Simulation summary

We ran DFT (r2SCAN) on Y4GeSi3 (Pmm2) and found that its ε1 at 633 nm is 6.4 and its absorptive part ε2 of the complex permittivity for 633 nm light is 14.
We ran DFT (r2SCAN) on TiPd₉Sn₂ (P4/mmm, no. 123) and found that its ε1 at 633 nm is -2.8 and its absorptive part ε2 of the complex permittivity for 633 nm light is 38.